When Na2CeBiS4 (space group P2/m) is calculated with r2SCAN, the average Bader charge of Na is 0.87 e, the average Bader charge of Ce is 1.87 e, the average Bader charge of Bi is 1.38 e and the average Bader charge of S is -1.25 e.

We ran r2SCAN on Sc4PdCuGa2 (space group R-3m) and found that its modulus of rigidity (G) is 38.0 GPa, its Young modulus is 101 GPa, its Poisson's ratio ν is 0.33, its density is 5.60 g cm⁻³, its inverse volume compressibility is 96.9 GPa and its A^U is 1.7.

We ran r2SCAN + spin-orbit coupling on BiCuPdTe3 (space group P212121) and found that its electronic band gap at the r2SCAN+SOC level is 0.19 eV.

When orthorhombic LuPa2O6 (space group Immm) is calculated with r2SCAN, the resistivity × MFP, worst axis is 94.7 ×10⁻¹⁶ Ω m² and the spin polarisation of the current is 100 %.

When orthorhombic MnCr2RuO8 (space group Cmmm) is calculated with r2SCAN+U, the manganese 3d density of states at the Fermi energy per eV per manganese atom is 0.14, the chromium 3d density of states at the Fermi energy per eV per chromium atom is 0.66, the ruthenium 4d density of states at the Fermi energy per eV per ruthenium atom is 0.88 and the oxygen 2p density of states at the Fermi energy per eV per oxygen atom is 0.19.

When orthorhombic SrPt2Be2 (space group Fddd) is calculated with r2SCAN, the average Bader charge of Sr is 1.44 e, the average Bader charge of Pt is -2.25 e and the average Bader charge of Be is 1.53 e.

We ran r2SCAN on CaRhIrGa2 (space group P4/nmm) and found that its average Bader charge of Ca is 1.45 e, its average Bader charge of Rh is -0.82 e, its average Bader charge of Ir is -1.47 e and its average Bader charge of Ga is 0.42 e.

When orthorhombic ordered Mg0.5Hg0.5Se (space group Pna21) is calculated with r2SCAN+rVV10, the ∂Eg/∂p is 54.6 meV/GPa, the calculated dE_g/d ln V is -2.80 eV, the calculated slope of the minimum direct gap vs. ln(V/V0) is -2.80 eV and the inverse volume compressibility is 51.4 GPa.

When monoclinic Cs2Cd2Te2S (space group C2/m) is calculated with r2SCAN+rVV10, the calculated smallest direct band-gap energy Eg,dir is 2.07 eV and the calculated band gap including spin-orbit coupling is 1.91 eV.

When GdCoGa5 (space group P4/mmm) is calculated with r2SCAN, the mean Bader atomic volume of gadolinium is 16.6 Å3, the mean Bader atomic volume of cobalt is 14.0 Å3 and the mean Bader atomic volume of gallium is 17.8 Å3.

When tetragonal In3Ga4 (space group I4/mmm) is calculated with r2SCAN, the density of states at the Fermi energy is 0.40 per eV per atom.

When orthorhombic Sc5Pt2 (space group Ibam) is calculated with r2SCAN, the mean Bader atomic volume of scandium is 12.7 Å3 and the mean Bader atomic volume of platinum is 40.0 Å3.

We ran r2SCAN on tetragonal Au(BF4)F (space group P4/n) and found that its C11 is -1.3 GPa, its C12 is 74.7 GPa, its C13 is 4.9 GPa, its C33 is 192 GPa, its C44 is 3.8 GPa and its C66 is -0.6 GPa.

When orthorhombic CaAgGa2 (space group Pnma) is calculated with r2SCAN, the C44 is 46.5 GPa, the C55 is 37.6 GPa and the C66 is 46.6 GPa.

We ran r2SCAN on tetragonal VPt6Ga (space group P4/mmm) and found that its bulk modulus K is 246 GPa.

We ran r2SCAN on rhombohedral CsLi3(NO3)4 (space group R32) and found that its Cs 5p electron count per atom (filled states) is 6.0, its band center ε_5p − E_VBM of occupied Cs states is -6.21 eV, its N 2p electron count per atom (filled states) is 1.8, its band center ε_2p − E_VBM of occupied N states is -8.23 eV, its O 2p electron count per atom (filled states) is 4.5 and its band center ε_2p − E_VBM of occupied O states is -3.46 eV.